When the dissociation of SnBr2⁻ into SnBr⁻ and Br in the gas phase is calculated with ωB97M-V//ωB97X-D3(BJ) (remark: not checked against measurements), the dissociation energy (T = 0 K) is 3.60 eV. We ran DFT (PBEsol) on Al self-diffusion along the Σ7 (321)[-111] symmetric tilt grain boundary in fcc Al (remark: the same calculation in r2SCAN missed its lab check) and found that its Al vacancy migration energy along [-111] is 0.39 eV, its Al vacancy migration energy along [1-45] is 0.39 eV, its self-interstitial migration barrier along [-111] (Al) is 0.63 eV and its self-interstitial migration barrier along [1-45] (Al) is 0.63 eV.